DFT results

Co (Fm-3m), Ti-O pair (Ti on Co's site and interstitial O), 108-site supercell
functional: PBEsol on rescaled r2SCAN geometries
remark: not checked against measurements
E<sub>b</sub> of the most stable configuration found (E<sub>b</sub> > 0 for attraction): 0.738 eV

N penetration into Ru(10-10), the most weakly bound atom of an adsorbed layer of 4.3 N atoms/nm² (3 per cell), with the others left on the surface, from its most stable site on the surface to that up to 2.15 Å deep
functional: rev-vdW-DF2
remark: not checked against measurements
effective barrier for the overall process, ZPE not included: 1.57 eV
shift in activation energy due to zero-point vibrations: 0 eV
pre-exp. factor (300 °C): 6e+12 s⁻¹